tetragonal Cl$_2$TeTl$_4$ [I-42d] by r2SCAN+rVV10 => cell volume per atom 31.6 Å³ per atom
orthorhombic Ba$_2$Pd$_3$Si$_5$ [Ibam] by r2SCAN => cell volume per atom 19.9 Å³ per atom
Bi3 Cu1 Nd5 [P6₃/mcm, #193] by r2SCAN+rVV10 => cell volume per atom 28.8 Å³ per atom
orthorhombic CdCsH$_4$K [Cmcm] by r2SCAN => cell volume per atom 21.9 Å³ per atom